DFT results

At the PW6B95-D3(BJ)//ωB97X-D3(BJ) level, the reactant complex of the gas-phase protolysis Ti(N(CH3)2)2Cl2 + HCOOH → Ti(N(CH3)2)(HCOO)Cl2 + HN(CH3)2 (in the singlet electronic state) (remark: not checked against measurements) shows an enthalpy at 298 K relative to the separated reactants of -39.1 kJ/mol.
At the rev-vdW-DF2//r²SCAN+rVV10 level, the reaction Cl(g) → Cl(surface) on initially unpassivated palladium (111) surface with chlorine adsorbed to an areal density of 3.8 atoms/nm² (surface area of 0.79 nm² per cell) (remark: r2SCAN+rVV10 missed its lab check; its electronic state is in doubt; r2SCAN+rVV10's magnetism here may be an artefact) shows a mean reaction energy (from zero up to this coverage) of -3.22 eV.
According to DFT (PBEsol), Bi-doped Σ13 (431)[-111] symmetric tilt grain boundary in fcc Cu (1 solute atom per 0.98 nm²) (remark: only its sign in r2SCAN was checked against measurements) has a Rice-Wang change in the work of separation per solute atom (negative if embrittling) (solute at its most stable site on either fracture surface) of -1.60 eV.
At the r²SCAN ΔSCF level, a Ga atom (with a share of the trapped electrons; neighbours O at 1.91, 1.91 and 2.01 Å; nearest metal In at 2.86 Å; 1.44 Å from the defect) at an O vacancy with one H 2.9 Å away (charge -1; as H on metal; the missing O was bonded to 2 In, 1 Ga and 1 Zn; the metals nearest to the vacant site are Ga at 1.4 Å, In at 2.0 Å, In at 2.2 Å, Zn at 2.4 Å and Ga at 3.2 Å) in amorphous phase of In-Ga-Zn-O with 3:1:1 cation stoichiometry (remark: not checked against measurements; a learned potential made the glass; the structure isn't a minimum in HSE06; it may ionize in a larger cell; metals trap two of the electrons, and in HSE06 such forms are almost never as stable as charge +1; without the cell's charged background, about 0.2 eV higher per unit of positive charge) shows a core-level Ga 2p binding-energy shift (relative to its element's mean in the defect-free film) of -0.54 eV.
At the DFT (r2SCAN) level, Pb dissolved interstitially in amorphous silicon nitride SiN:H with 20% H (defect charge +3, energetically preferred site of each cell, arithmetic mean over cells) (remark: the glass is a bond-switching model; charge or spin leaves the guest in some cells; the guest binds to a flaw of the glass in some cells) shows a Bader charge of Pb of 1.10 e and a net spin moment of 1 μB.
At the ωB97M-V/C-PCM//B3LYP-D4 level, Si–Ge bond cleavage in SiH2(GeH3)-GeH3 (a cluster model of SiGe) by HF in aqueous solution (2 extra explicit H2O, [etchant] = 1 M, associative pathway) (remark: this method missed its lab check) shows a Gibbs energy of the reactant complex relative to the separated reactants (25 °C) of 39.3 kJ/mol, a Gibbs energy of the first transition state relative to the separated reactants (Si-F forms and 2 H transfers, 25 °C) of 128.2 kJ/mol, a Gibbs energy of the intermediate relative to the separated reactants (adduct, 25 °C) of 122.8 kJ/mol, a Gibbs energy of the second transition state relative to the separated reactants (Si-Ge breaks and H transfer, 25 °C) of 128.9 kJ/mol and a Gibbs energy of the product complex relative to the separated reactants (25 °C) of -34.3 kJ/mol.
According to rev-vdW-DF2, PtO(MeCp) adsorbed on Pt(111) (remark: an adsorbate's ring lies on the surface, and has nearly left its metal) has a net Bader charge on the adsorbate of -0.22 e, a work function change on adsorption (one adsorbate per 1.29 nm²) of -1.07 eV and a highest harmonic wavenumber of the adsorbate of 3052 cm-1.
According to HSE06 on r²SCAN geometries, an In atom (bonded to 5 O; 3.91 Å from the defect) at interstitial H (charge -1; as H on metal; nearest metals In at 1.8 Å, In at 2.0 Å, Ga at 2.4 Å, Ga at 3.3 Å and Ga at 3.6 Å) in amorphous In-Ga oxide (In:Ga = 2:1) (remark: such values missed their lab check, which had only other elements; a learned potential made the glass; usually not the lowest form at this charge; the sign means little, as η is near 1) has a quadrupole coupling C_Q of ¹¹⁵In of -280 MHz.
According to RPBE on r²SCAN geometries, an additional tungsten atom in the amorphous Cu50Zr50 matrix (initial guess: largest voids, structure relaxed, mean across sites) (remark: the same calculation in r2SCAN missed its lab check; a learned potential made the glass; other atoms move most in some hops; single hops understate the barrier to diffusion) has a barrier of the easiest single hop of 0.85 eV.
According to HSE06 on r²SCAN geometries, an O atom (bonded to 2 In and 2 Zn; 3.28 Å from the defect) at an O vacancy with one H 2.9 Å away (charge -1; as H on metal; the missing O was bonded to 1 In and 2 Ga; the metals nearest to the vacant site are Ga at 1.4 Å, Ga at 1.6 Å, In at 2.2 Å, Ga at 2.8 Å and Ga at 3.5 Å) in amorphous phase of In-Ga-Zn-O with 2:3:1 cation stoichiometry (remark: such values missed their lab check; a learned potential made the glass; metals trap two of the electrons, and in HSE06 such forms are almost never as stable as charge +1) has a quadrupole coupling C_Q of ¹⁷O of 2.81 MHz.
At the RPBE on r²SCAN geometries level, Mo migration by the vacancy mechanism in AuAl2 in Fm-3m (on Al's site, paired with a vacancy of Al) (remark: not checked against measurements; activation energies built on it missed their lab check) shows a top of the highest hop in which the guest moves (above the lowest guest-vacancy pair) of 2.32 eV.
At the LAK on r²SCAN geometries level, a Zn atom (bonded to 5 O at 1.98 to 2.49 Å) in amorphous phase of In-Ga-Zn-O with 2:1:2 cation stoichiometry (pristine, quenched model 6) (remark: such values missed their lab check; a learned potential made the glass) shows a quadrupole coupling C_Q of ⁶⁷Zn of 26.3 MHz.
According to DFT (r2SCAN), Al on Ga's site with added H near the interface of amorphous Al2O3 on β-Ga2O3(-201) (7.0 Å into β-Ga2O3 from interface 1) (remark: one site in one model; its depth differs with its charge; not checked against measurements) has a binding energy (positive if bound) relative to a free H atom (Fermi level at the VBM of β-Ga2O3) of 4.46 eV, a binding energy (positive if bound) relative to a free H atom (Fermi level at mid-gap of β-Ga2O3) of 2.95 eV and a binding energy (positive if bound) relative to a free H atom (Fermi level at the CBM of β-Ga2O3) of 1.44 eV.
According to rev-vdW-DF2, CNH* dissociation into NH* and C* on the Al/Co-terminated CoAl(110) surface (remark: not checked against measurements) has a reaction energy (each species adsorbed separately) of -0.39 eV.
At the PBEsol on r²SCAN geometries level, an additional zinc atom in the amorphous Hf41Si11N48 matrix (initial guess: largest voids, structure relaxed, mean across sites) (remark: the same calculation in r2SCAN missed its lab check; a learned potential made the glass; some hops don't start from their lowest state; other atoms move most in some hops; single hops understate the barrier to diffusion) shows a barrier of the easiest single hop of 0.99 eV and a solution energy at the easiest hop's saddle (against bulk Zn) of 1.57 eV.
At the LAK ΔSCF on r²SCAN geometries level, a Pt atom (bonded to 1 N at 2.04 Å and 7 Pt at 2.66 to 2.96 Å; bonded to the added N; in the electrode's outer plane) at interstitial N (1.2 Å outside the electrode's outer plane) in a stack of monoclinic HfO2(010) with platinum(111) top and bottom electrodes (remark: atoms' shifts narrowly missed their lab check; one small model of the interface) shows a core-level Pt 4f binding-energy shift (relative to the mean line inside the electrode without the defect) of 0.66 eV.